Computed values

V2Rh5Ga [Pbam] by r²SCAN -> formation energy -0.51 eV per atom
MgRuGe2 [Cmcm] by r²SCAN -> shear modulus 70.5 GPa, Young's modulus 176 GPa, Poisson ratio 0.25, density 7.07 g/cm³, hydrostatic bulk modulus 114 GPa, universal anisotropy index 0.74
SrCa2Ag2Sn2 [R-3m] by r²SCAN -> sunlight absorbed by an opaque piece 54 %, daylight through a 10 nm film 17 %, width of hyperbolic range 0.00 eV, mean interband ε2 from 800 to 2500 nm 4.6
KAgMnBr4 [P21/m] by r2SCAN+U+rVV10 -> energy above hull 70 meV/atom, density 4.16 g/cm³
C21H40N8O11 [P1] by r2SCAN+rVV10 -> electron mass (at 5° from the normal to the ac plane) 32 m_e
Ni21InB20 [Pm-3m] by r²SCAN -> shear modulus 103 GPa, Young's modulus 268 GPa, Poisson ratio 0.30, density 7.21 g/cm³, hydrostatic bulk modulus 229 GPa, universal anisotropy index 0.10
NaAgBe2F6 [C2/c] by r2SCAN shifted to the HSE06 gap -> onset of direct absorption at 1 per μm 6.79 eV, calculated onset above band gap 1.47 eV, onset of direct absorption at 10 per μm 8.77 eV, direct absorption at 589 nm 0.00 per μm, efficiency of an ideal solar cell 0.5 μm thick by direct absorption 0.0 %
Bi14Mo5O36 [C2] by r2SCAN shifted to the HSE06 gap -> onset of direct absorption at 1 per μm 3.71 eV, calculated onset above band gap 0.07 eV, onset of direct absorption at 10 per μm 4.25 eV, direct absorption at 589 nm 0.00 per μm, efficiency of an ideal solar cell 0.5 μm thick by direct absorption 0.5 %